DFT results

formula & symmetry & case & functional & result \\
\hline
GeSi3 & P2/m & -2.4% biaxial strain in the (100) plane & r2SCAN & strain energy per atom 17.35 meV atom⁻¹; direction-averaged in-plane stress σ$_{ip}$ (positive for tension) -5.774 GPa \\
MgCuO2 & Cm & - & PBE & electronic DOS in a window of about ±0.4 eV centered on the Fermi energy 0.594 states/eV per atom; degree of spin polarisation around E$_{F}$ -54.98 %; largest on-site spin moment 0.589 Bohr magnetons \\